Computed values

Formula & Space group & Functional & Sn 5p orbital occupancy per atom & Normalized first moment of the occupied Sn 5p projected density of states about E$_F$ [eV] \\
\hline
orthorhombic Ba$_3$Pd$_4$Sn$_4$ & Immm & r2SCAN meta-GGA & 3.0 & -2.21 \\